compound & system & method & remark & result \\
\hline
oxygen vacancy with 2 neighboring O replaced by 2 N near the interface between amorphous SiO$_{2}$ and amorphous InGaZnO$_{4}$ (model 2) & at a depth of 2.3 Å in amorphous InGaZnO$_{4}$ from interface 1 & DFT-HSE06 & one site in one model; one charge is only metastable; a nearby site is lower; a lower state of another sort isn't counted; includes a wider rearrangement of the stack; an unsure charge correction; its depth differs with its charge; this method missed its lab check & E(+4/+3) − E$_{V}$, with E$_{V}$ of amorphous InGaZnO$_{4}$ 3.63 eV \\
near-interfacial V_O defect with one N atom added, a-Al$_{2}$O$_{3}$ on a-InGaZnO$_{4}$ & at a depth of 1.2 Å in amorphous Al$_{2}$O$_{3}$ from interface 1 & DFT-HSE06 & one site in one model; a metastable level; includes a wider rearrangement of the stack; this method missed its lab check & E(+3/+2) − E$_{V}$, with E$_{V}$ of amorphous InGaZnO$_{4}$ 1.06 eV \\
extra H atom at an interstitial site near the amorphous HfO$_{2}$/amorphous InGaZnO$_{4}$ interface & 0.5 Å inside a-HfO$_{2}$ from interface 1, coordinated by 1 O (q = +1) or by 1 In and 1 Zn (q = -1) & DFT-HSE06 & one site in one model; one charge is only metastable; this method missed its lab check & E(+1/-1) − E$_{V}$, with E$_{V}$ of amorphous InGaZnO$_{4}$ 3.86 eV; conduction band minimum of amorphous InGaZnO$_{4}$ minus the (+1/-1) charge transition level -1.24 eV; E(+1/-1) − E$_{V}$, with E$_{V}$ of amorphous HfO$_{2}$ 3.58 eV; conduction band minimum of amorphous HfO$_{2}$ minus the (+1/-1) charge transition level 1.97 eV \\